Calculated properties

| Crystal | Space group | System | Method | Remark | Result |
|---|---|---|---|---|---|
| Sn₄Si₇C | P3m1 | - | r2SCAN+SOC | - | density of states within about 0.4 eV of the Fermi level 0.118 states/eV per atom |
| C₇H₅IO₂ | P2₁ | under an applied pressure of 4.5 GPa | PET-OMat-S+D3(BJ) (machine-learned potential) | without LO-TO splitting | top optical phonon 3149 cm-1 |
| InAlO₃ | R3c | -1.5% equibiaxial strain in (0001) | optB88-vdW | - | mean electron mass 0.31 m_e |
| C₁₄H₁₄N₄O₄ | P-1 | under an applied pressure of 4 GPa | HSE06+D3(BJ) | - | computed smallest direct gap 3.084 eV |
| In₃Ga₄N₄As₃ | R3m | - | SevenNet-l3i5 (machine-learned potential) | - | elastic constant C44 27.42 GPa; Poisson's ratio (Hill average) 0.345; Vickers hardness (empirical estimate) 4.359 GPa; longitudinal speed of sound in a polycrystal 4.560 km/s; transverse speed of sound in a polycrystal 2.216 km/s; elastic Debye temperature 281.6 K |
| AlB₄NP₄ | R3m | - | HSE06 hybrid DFT | - | volume 11.8 Å³/atom |
| TiAlO₃ | R-3 | +1% equibiaxial strain in (0001) | r2SCAN meta-GGA | - | density of states within about 0.2 eV of the Fermi level 0.399 states/eV per atom; spin polarisation near the Fermi level 100 %; largest spin moment on one atom 0.860 μB; energy relative to the unstrained cell 2.519 meV/atom; mean in-plane stress, positive in tension 4.426 GPa |
| Mn4PtNi5 | C2/m | - | DFT (PBEsol) | - | net moment 1.72 μB/atom |
| ScTi₂N₃ | P-3m1 | - | r2SCAN meta-GGA | - | density 5.047 g/cm³; mean distance to the nearest neighbour 2.143 Å; lattice constant a 3.051 Å; lattice constant c 7.459 Å; mean distance from the Ti site to its 6 nearest neighbours 2.132 Å |
| HfIn₂F₈ | C2/m | - | HSE06 hybrid DFT | doubtful: it includes the strain energy of another functional's geometry | energy of formation -3.10 eV/atom |
| MnFe5Co6 | Cmmm | - | PBEsol+DMFT | - | largest lasting moment of a d shell in the paramagnet 1.520 μB; largest instantaneous moment of a d shell 2.371 μB; mass enhancement of the quasiparticles 2.629 |
| CaRuC | P4/nmm | - | PET-OMat-S (machine-learned potential) | - | shear modulus (Hill average) 30.66 GPa; Young's modulus (Hill average) 77.48 GPa; elastic constant C11 159.2 GPa; elastic constant C12 51.35 GPa; elastic constant C13 23.18 GPa; elastic constant C33 54.97 GPa |